{"compound": "amorphous InGaZnO4 (cooled at 270 K/ps)", "system": "Ga atom (bonded to 4 O; 3.55 Å from the defect) at an O vacancy (charge 0; the missing O was bonded to 2 In and 1 Ga; nearest metals Ga at 1.6 Å, In at 1.7 Å, In at 2.5 Å, In at 3.5 Å and In at 3.5 Å)", "method": "HSE06 on r2SCAN geometries", "remark": "such values missed their lab check; a learned potential made the glass", "NQCC C_Q for Ga-71 [MHz]": 19.1}